formula	system	method	remark	mean Born dynamical charge of indium in the a direction [e]	average Z*bb(In) [e]	avg. In Born effective charge (BEC, cc component) [e]	mean Born dynamical charge of oxygen in the a direction [e]	average Z*bb(O) [e]	avg. O Born effective charge (BEC, cc component) [e]
(In, F) co-substituted perovskite SrTiO3 (1 In on Ti sites and 1 F on O sites per 8 formula units)	minimum-energy configuration among those sampled, fully optimized, P1 symmetry, a ≤ b ≤ c in pseudocubic notation	PBEsol on r2SCAN+rVV10 geometries	not checked against measurements	4.18	4.17	3.42	-2.99	-3.02	-2.80